| compound | functional | remark | rate per path of descending the step by exchange (25 °C) [s⁻¹] | rate per path of descending the step by exchange (100 °C) [s⁻¹] | rate per path of descending the step by exchange (250 °C) [s⁻¹] | rate per path of descending the step by exchange (400 °C) [s⁻¹] |
|---|---|---|---|---|---|---|
| single Ta adatom at a square-microfacet (A-type) step on the Cu(111) surface | transition-state theory on RPBE with r2SCAN+rVV10's prefactor | the same calculation in r2SCAN+rVV10 missed its lab check on barriers; the adatom is metastable, as it's lower once it enters or rearranges the surface; functionals disagree on its spin; the prefactor is assumed, and may be tenfold off; only a scale, as the barrier is under 3 kT | 1.3e+12 | 1.4e+12 | 1.4e+12 | 1.5e+12 |